Computed values

PBEsol gives MgZnSSe (#156) (-0.8% [0001] uniaxial strain) an ε(0) of 8.4. PBEsol gives ordered Mg0.75Zn0.25O (#221) ([001], [110] shear strain component = +1.5%) an ε(0) of 12.8.